* orthorhombic In₄Lu₅Ni₂ (Pbam, No. 55), structure optimized with r2SCAN, axes chosen so that b > a > c: PBEsol + Boltzmann transport with a constant relaxation time (remark: the same calculation in r2SCAN missed its lab check on Hall coefficients for a constant mean free path; so anisotropic that a polycrystal's value can lie far from the mean) weak-field ordinary Hall coefficient at 295 K with the magnetic field along the a axis -3.16 ×10⁻¹⁰ m³/C, ordinary Hall coefficient R_0 at 295 K in a weak field parallel to b (negative for electron-like carriers) 2.19 ×10⁻¹⁰ m³/C, ordinary Hall coefficient R_0 in the low-field limit (T = 295 K, H ∥ c, negative for electrons) 2.73 ×10⁻¹⁰ m³/C, ordinary R_H at 295 K (low-field limit, directional average, negative if electron-like) 0.588 ×10⁻¹⁰ m³/C
* the gas-phase dissociative ionization e⁻ + BCl2(PH3) → BCl(PH3)⁺ + Cl + 2 e⁻: B2GP-PLYP-D3(BJ)//ωB97X-D3(BJ) (remark: not checked against measurements) thermochemical threshold at 0 K 11.16 eV